{"compound": "M-type LuTaO4", "space_group": "C2/c", "system": "Nb substituting for Lu, 1 in 4", "method": "r²SCAN", "net spin moment of the cell [μB]": 2, "largest spin moment on one atom [μB]": 1.458}
{"compound": "15R-zinc sulfide", "space_group": "R3m", "system": "Nb substituting for Zn (site 4 of 5), doped with 20% niobium", "method": "r²SCAN", "remark": "doubtful: the moment doesn't fit the electron count, so bands are partly filled on this k-mesh", "net spin moment of the cell [μB]": 1.49, "largest spin moment on one atom [μB]": 0.999}